Computed values

Calculations on WPt2Ni in Pmmm with LDA yield a ΔH<sub>f</sub> of -0.26 eV atom⁻¹.